Calculations on NaAg8Al4 (I4/mmm) with r2SCAN meta-GGA yield a density of 7.21 g/cm³, an energy above competing phases of -12 meV/atom, a cohesive energy of 3.04 eV/atom and a states at Fermi level of 0.22 per eV per atom.